{"compound": "wurtzite aluminum nitride", "space_group": "#186", "system": "Li–S complex (Li_Al–S_N), charge +2, spin 3/2, about C3v symmetry, nucleus: N with 3 Al at 1.90 to 1.94 Å and 1 Li at 2.05 Å, with the most spin, mean of 3 alike", "method": "r²SCAN on HSE06 geometries", "remark": "the ground state is unsure; in a test radical the isotropic part was over 25% off the all-electron value", "¹⁴N isotropic hyperfine coupling constant [MHz]": 14.4, "dipolar hyperfine coupling T of ¹⁴N (A∥ = A_iso + 2T) [MHz]": 11.5}